DFT results

ZnBaSi (P6₃/mmc, no. 194) | r²SCAN | energy of formation -0.47 eV/atom
La₂O₄ (C2/m, no. 12) | HSE | energy of formation -2.99 eV/atom